Calculated properties

Q: What does GGA-PBEsol give for Ag6Ca6SbAsP4 [No. 174]?
A: The isotropic shear modulus μ (Hill approximation) is 42.73 GPa, the Young's modulus (Voigt–Reuss–Hill average) is 107.1 GPa, the highest Gamma-point phonon wavenumber of the calculated cell is 265.1 cm-1, the mixing enthalpy with respect to P-62m Ca3Ag3AsP2 and P-62m Ca3Ag3SbP2 is 3.851 meV per atom, the νH is 0.253 and the speed of sound (longitudinal, polycrystalline) is 4.839 km/s.

Task: estimate the r²SCAN result for Zn substituting for Ni in AgNiAl [I4mm] (1 in 9).
Answer: mean density of states in a window of roughly ±0.4 eV centred on EF 0.367 states/eV per atom

Task: estimate the GGA-PBEsol result for a Mn_Cu center (next to 2 Al and 10 Cu) in Al3Cu5 [No. 12] (site fraction 1/15).
Answer: mean density of states in a window of roughly ±0.4 eV centred on EF 0.344 states/eV per atom, spin polarization near the Fermi level -9.89 %, total spin moment ms of the cell 3.669 μB and maximum atom-resolved spin moment 3.319 μB

Task: estimate the PET-MAD-S 1.6+D3(BJ) (machine-learned potential) result for a sheet of In2SeS [R3m] (2 layers).
Answer: cleavage energy 0.30 J m-2